lead tin titanium oxide (Pb2SnTiO6) [P4mm]
functional: GGA-PBEsol
electron effective mass: 0.44 mₑ

Rb2Mg8YLuSb8 [C2/m], +2% biaxial strain in the (001) plane
functional: TPSS
remark: doubtful
electron effective mass: 0.28 mₑ

ordered Ge0.25Si0.75O2 [C2], biaxial ε∥ = +1%, (001) plane
functional: RPBE
electron effective mass: 0.92 mₑ

ordered GeHf0.5Ti0.5O3 [P4/mmm]
functional: GGA-PBE
electron effective mass: 0.27 mₑ